Calculated properties

According to ωB97M-V//ωB97X-D3(BJ), the gas-phase dissociation AlMe(SiH3) → Al(SiH3) + CH3 (remark: not checked against measurements) has an energy required to break the bond at T = 0 K of 1.97 eV.
According to r2SCAN, a Zn atom (bonded to 4 O at 1.91 to 2.05 Å) in amorphous gallium-zinc oxide (1:2 Ga:Zn) (pristine structure from quench run 2) (remark: such values missed their lab check; a learned potential made the glass) has a ⁶⁷Zn quadrupole coupling constant (C_Q) of -23.0 MHz and a η (EFG) of 0.27.
At the r²SCAN+SOC + Boltzmann transport with a constant mean free path level, LaIrSi (P2<sub>1</sub>3) (r2SCAN-optimized geometry) (remark: not checked against measurements) shows a transverse ordinary magnetoresistance Δρ/ρ<sub>0</sub> (three-axis mean, B × mean free path = 100 T·nm) of 1.0 %, a transverse ordinary magnetoresistance Δρ/ρ<sub>0</sub> (three-axis mean, B × mean free path = 1000 T·nm) of 41 %, a three-axis-averaged longitudinal orbital magnetoresistance at Bλ = 100 T·nm of 0.30 % and a three-axis-averaged longitudinal orbital magnetoresistance at Bλ = 1000 T·nm of 5.8 %.
At the r²SCAN+rVV10 level, B2H6 adsorbed on bare β-Ga2O3(010) (coverage 0.73 per nm², intact) (remark: the surface is metastable, as it has a lower form; at best metastable, as a reacted form is lower in r2SCAN+rVV10) shows a shortest interfacial H-Ga bond, adsorbate H to substrate Ga of 1.99 Å and a largest change in d(B–H) from the free to the adsorbed molecule of 0.034 Å.
At the RPBE//rev-vdW-DF2 level, the surface reaction Ru(CO)<sub>4</sub>_ads → Ru(CO)<sub>3</sub>_ads + CO_ads on Ru(0001) with a H precoverage of 3.9 × 10¹⁴ atoms/cm² (1.02 nm² surface supercell) (remark: the search may have missed a lower arrangement of the layer; an earlier saddle may be higher; the top lies below the separated reactants or products) shows a transition-state level on the energy profile, with the gas-phase reactant as zero of -2.08 eV.
According to PBEsol on HSE06 geometries, the Co interstitial (Co<sub>i</sub>) in monoclinic hafnium dioxide (P2<sub>1</sub>/c) (charge 0, spin 1/2, about C1 symmetry, nucleus: Hf with 7 O at 2.06 to 2.28 Å and 1 Co at 2.71 Å, 2.71 Å from the atom with the most spin) (remark: hardly checked against measurements for such a metal; the orbital term is left out, and may be large; the isotropic part lacks core polarization) has an isotropic hyperfine coupling constant of ¹⁷⁷Hf of -3.85 MHz and an axial part (A∥ − A<sub>iso</sub>)/2 of the ¹⁷⁷Hf hyperfine tensor of -1.48 MHz.
At the r2SCAN level, N on O's site in amorphous InGaZnO4 (at an O site originally bonded to Zn at 1.91 Å, In at 2.09 Å, In at 2.18 Å, In at 2.27 Å, Fermi level at the conduction band minimum, against ½N2 and ½O2) (remark: a learned potential made the glass; not checked against measurements, and a related check on crystals missed; one site in one model) shows a charged-state formation energy (q = -1) of 3.92 eV.
At the PBEsol with a finer k-mesh on r²SCAN+rVV10 geometries level, a w-Al<sub>0.67</sub>Sc<sub>0.33</sub>N(0001) capacitor (Al(111) electrodes, shorted, V = 0) (8 cation planes thick, ordered alloy with zigzag chains of the rarer cation, fcc Al strained to fit the film, abrupt single-domain model, with 1 N removed and 1 O added for each outermost cation at its top interface, polarized toward the top interface) (remark: the same calculation in HSE06 missed its lab check; an electrode reconstructed; carriers spilled into the film in r2SCAN+rVV10, so barriers and fields reflect a pinned band edge, not the interface) shows an electron Schottky barrier height with polarization pointing away from the interface of 0.51 eV, an electron SBH at the interface on the head side of the polarization vector of -0.45 eV, an E<sub>F</sub> − E<sub>V</sub> at the interface that the polarisation points away from of 2.01 eV and a Schottky barrier for holes Φ<sub>Bp</sub> (P toward the contact) of 2.97 eV.
At the LDA level, Y,Ta-codoped polar orthorhombic Hf<sub>0.5</sub>Zr<sub>0.5</sub>O<sub>2</sub> (Pca2₁) with 12.5% Y and 12.5% Ta on the cation sites (stress-free, one Hf<sub>12</sub>Zr<sub>12</sub>Y<sub>4</sub>Ta<sub>4</sub>O<sub>64</sub> SQS, monodomain, 1 = long axis, 3 = polarization direction with fluorite as the nonpolar reference) (remark: not checked against measurements) shows an elastic modulus C11 of 390 GPa, an elastic modulus C22 of 391 GPa, an elastic modulus C33 of 366 GPa, an elastic modulus C23 of 133 GPa, an elastic modulus C13 of 125 GPa and an elastic modulus C12 of 162 GPa.
According to DD-PBE0 on HSE06 geometries, As on Al's site in alpha-Al2O3 (R-3c) (charge +1, spin 1/2, about C3 symmetry) (remark: this charge is never the stable one) has a net spin magnetization summed over all Al sites of 0.01 electrons, a net spin magnetization summed over all As sites of 0.28 electrons and a net spin magnetization summed over all O sites of 0.71 electrons.
At the rev-vdW-DF2//r²SCAN+rVV10 level, SiMe3(OMe) adsorbed on Si(100)-(2×1), with one H on each dimer atom (0.85 intact molecules per nm²) (remark: not checked against measurements) shows an E<sub>slab</sub>+ads − E<sub>slab</sub> − E<sub>ads</sub>,free of -0.35 eV.
At the ωB97M-V/SMD//B3LYP-D4 level, the third transition state in the aqueous cleavage of the Si-O bond of Si(OSi(OH)3)2F-OSi(OH)3 (a cluster model of SiO2) by HF (3 further explicit waters, etchant at 1 mol/L, associative path; at this point: Si-O breaks) shows a WBI of the Si–O bond to the leaving group of 0.24, an IAO partial charge of the central Si of 2.02 e and a net atomic charge of the leaving O from IAO population analysis of -0.87 e.
At the PBEsol (partly with r²SCAN force constants) + T-matrix and Boltzmann transport level, the Ni interstitial (Ni<sub>i</sub>) in germanium (neutral charge state) (remark: the same calculation in r2SCAN missed its lab check; the host's gap nearly or wholly closes in this functional; rough, as an atom is too loosely held to be harmonic; sensitive to a small gap between the defect's levels) shows a number density of defects degrading the 300 K lattice thermal conductivity by 10% of 1.8e+19 cm^-3 and a number density of defects degrading the 300 K lattice thermal conductivity by 50% of 3.9e+20 cm^-3.
According to r²SCAN+rVV10, the etch step *NbO + *Cl → NbOCl(g) (the Nb is an adatom, and takes Cl from the terrace) on Nb(110) with its terrace covered by 3.3 Cl per nm² (surface unit cell of 1.23 nm²) (remark: not checked against measurements) has an activation energy of 0.57 eV and a backward barrier from the adsorbed product state of 0.29 eV.
At the RPBE level, SiH<sub>4</sub> on the bare (001) surface of TiSi<sub>2</sub> in the C54 structure (0.64 intact molecules per nm²) (remark: not checked against measurements; the thin slab distorts; the surface is metastable, as it has a lower form) shows an E<sub>slab</sub>+ads − E<sub>slab</sub> − E<sub>ads</sub>,free of -0.37 eV.
According to rev-vdW-DF2, the reaction CO* → C* + O* on Mo(110) (remark: not checked against measurements) has an energy change of the surface reaction, each species adsorbed on its own of -1.73 eV.
According to r²SCAN-D4//ωB97X-D3(BJ), the gas-phase dissociative electron attachment e⁻ + W(NMe2) → W⁻ + NMe2 (remark: not checked against measurements) has a reaction threshold energy from thermochemistry at 0 K of 2.31 eV.
At the binary-encounter-Bethe (BEB) theory on Hartree-Fock orbitals with an ωB97M-V threshold level, gaseous CoCp(CO)(NH3) (name: ammine(carbonyl)(cyclopentadienyl)cobalt) (remark: not checked against measurements; Hartree-Fock's electronic state may differ from DFT's; a ground state's spin is unsure) shows a peak total electron-impact ionisation cross-section of 19.3 Å² and an energy of the electron-impact ionisation cross-section maximum of 82 eV.
According to ωB97X-D3(BJ), an intermediate formed when HfCl<sub>4</sub> undergoes gas-phase ligand exchange with Al(C<sub>2</sub>H<sub>5</sub>)<sub>3</sub> to yield Hf(C<sub>2</sub>H<sub>5</sub>)Cl<sub>3</sub> and Al(C<sub>2</sub>H<sub>5</sub>)<sub>2</sub>Cl (singlet state, after bond formation but before bond cleavage) has an entropy with respect to the infinitely separated reactants (298 K, 1 bar) of -195.6 J/(mol K), an additional inter-reactant Hf–Al bond distance of 2.74 Å, a Hf-Al MBO (additional reactant–reactant bond) of 0.17, an additional inter-reactant Hf–C bond distance of 2.59 Å, a Hf-C MBO (additional reactant–reactant bond) of 0.38 and a sum of Hirshfeld charges on the atoms of the first reactant of -0.15 e.
At the optB88-vdW//rev-vdW-DF2 level, *Al(CH<sub>3</sub>)ClF → *Al(CH<sub>3</sub>)Cl + *F on the Al/Rh-terminated RhAl(110) facet (remark: the same calculation in rev-vdW-DF2 missed its lab check) shows a forward barrier E<sub>a</sub>,fwd, referenced to the adsorbed reactant of 0.74 eV and a transition-state level on the energy profile, with the gas-phase reactant as zero of -1.19 eV.
At the rev-vdW-DF2 level, Hhfac adsorbed on Rh(211) (Hhfac: hexafluoroacetylacetone (enol)) (remark: this method missed its lab check on binding energies) shows an adsorption free energy in the harmonic approximation at 200 °C and 10 Pa of -0.71 eV, an adsorption free energy in the harmonic approximation at 300 °C and 10 Pa of -0.40 eV and an adsorption free energy in the harmonic approximation at 400 °C and 10 Pa of -0.10 eV.
At the ωB97M-V/SMD//B3LYP-D4 with no outer waters level, the aqueous conversion of [Ru(SO4)2(H2O)4]⁻ (octahedral, doublet, ligand bound by 2 sulfuryl O) to [Ru(SO4)2(H2O)3]⁻ (octahedral, doublet, ligand bound by 3 sulfuryl O) (balanced by liquid water; ligand, in any protonation state: sulfate) (remark: not checked against measurements) shows a ΔG°(25 °C) of 15.2 kJ mol⁻¹.
At the rev-vdW-DF2 level, the direct conversion of solid Ru<sub>3</sub>(CO)<sub>12</sub> into Ru<sub>3</sub>(CO)<sub>12</sub> vapor (molecular crystal, space group P21/c, Z = 4 in the primitive cell) (remark: this method missed its lab check on differences between like compounds; this functional's sublimation energies depend on the pseudopotentials) shows a static sublimation energy without vibrational contributions of 110.0 kJ mol⁻¹, a subl. enthalpy (298 K) of 104.0 kJ mol⁻¹, a static sublimation energy without molecular relaxation of 121.0 kJ mol⁻¹ and a ΔE<sub>relax</sub> (isolated molecule, crystal geometry → optimized geometry) of -11.0 kJ mol⁻¹.
According to PBEsol + defect scattering theory, substitutional F (F_Mo) in the off-centre configuration in trimolybdenum silicide (Pm-3n) (remark: not checked against measurements) has a dρ_0/dc (c → 0) of 22.6 μΩ cm per at.%.
At the r²SCAN+rVV10 level, the reaction O-Hf(C5H5)(NMe2)2* + O3 → O-Hf(NMe2)2(C5H5O3)* (oxidant's insertion; following O-H* + HfCp(NMe2)3 → O-Hf(C5H5)(NMe2)2* + HNMe2; the grafted Hf is bonded to one O of the surface) on α-cristobalite SiO<sub>2</sub>(101) with 4.9 single Si-OH groups per nm² (surface cell area 1.63 nm²) (remark: not checked against measurements) shows an energy of the product relative to the separated reactants of -0.84 eV and an energy change from the separated reactants to the product, at the best site located of -1.06 eV.
At the r2SCAN level, wurtzite-type Al<sub>0.67</sub>Sc<sub>0.33</sub>N containing Hf at 18.8% of cation sites and charge-balancing cation vacancies at 6.25% of cation sites (unstressed single-domain crystal, disorder represented by a single Al<sub>20</sub>Sc<sub>16</sub>Hf<sub>9</sub>N<sub>48</sub> quasirandom cell) (remark: not checked against measurements) shows a 33 component of the piezoelectric stress tensor e of 4.67 C/m², a 31 component of the piezoelectric stress tensor e of -0.80 C/m², a 15 component of the piezoelectric stress tensor e of -0.04 C/m² and an e<sub>31</sub>,eff of a substrate-clamped thin film of -5.50 C/m².
According to r²SCAN+rVV10//rev-vdW-DF2, CH3CNCH* ⟶ CH3CNC* + H* at the Ni-terminated (100) facet of δ-phase Ni2Si (lattice constants b < a < c) (remark: the same calculation in rev-vdW-DF2 missed its lab check) has a forward barrier E<sub>a</sub>,fwd, referenced to the adsorbed reactant of 0.59 eV.
At the PBEsol level, an Al vacancy defect (Vac<sub>Al</sub>) in tantalum trialuminide (I4/mmm) (Strukturbericht D0_22) (remark: the same calculation in r2SCAN missed its lab check on diffusion in compounds) shows a defect formation energy (effective), E<sub>f</sub>^eff, for the on-stoichiometry crystal at 300 °C of 1.60 eV.
According to r²SCAN+rVV10, the etch step CHF3(g) → CHF (on 1 O) + 2 F (each on 1 Ir) (CHF3 breaking its C-F bond) on bare IrO<sub>2</sub>(110) surface (surface unit cell of 1.20 nm²) (remark: not checked against measurements; a lower path may exist; a structure isn't fully relaxed) has an intrinsic barrier from the adsorbed state of 1.45 eV, a transition-state energy vs. reactants at infinite separation of 0.46 eV, a reverse activation barrier, E<sub>a</sub>,rev of 3.15 eV and an effective activation energy E<sub>a</sub>,eff (largest uphill climb from any state to a later one) of 1.45 eV.
According to scalar-relativistic MP2, the Cr + Fe system (two neutral atoms in free space) (lowest potential curve found, separated-atom asymptote set to zero) (remark: not checked against measurements; far from CCSD(T), as second order isn't enough) has an interaction energy ΔE<sub>int</sub> at 1 Å of 46.90 eV.
At the r2SCAN level, Ta at the Si position (Ta<sub>Si</sub>) in beta-silicon nitride (P6<sub>3</sub>/m) (ground-state configuration in each charge state) (remark: not checked against measurements) shows a V<sub>rel</sub> (q = 0) of 10.6 Å3.
According to DD-r²SCAN, Fe at the In position (Fe<sub>In</sub>) in bixbyite indium sesquioxide (Ia-3) (on In bonded to 6 O at 2.18 Å on average, magnetization 3 μB per cell at charge +2 and 4 μB per cell at charge +1, not the lowest-energy form at charge +1) (remark: such values missed their lab check) has a 0 K emission peak width (FWHM) for capture of a CBM electron by the +2 charge state of 0.48 eV.